First-principles data

LaCo2Ge (P63/mmc) | r2SCAN | electron occupation of the 5d subshell per lanthanum atom 2.2 | occupied La 5d band center relative to the Fermi level -2.30 eV | electron occupation of the 4f subshell per lanthanum atom 0.2 | occupied La 4f band center relative to the Fermi level -1.88 eV | electron occupation of the 3d subshell per cobalt atom 7.8 | occupied Co 3d band center relative to the Fermi level -2.66 eV
In2PtYb (Cmcm, orthorhombic) | r2SCAN | CIELAB lightness L* 76 | a* 2 | CIELAB b* (+ yellow, − blue) -2 | chroma in the CIE L*a*b* colour space 3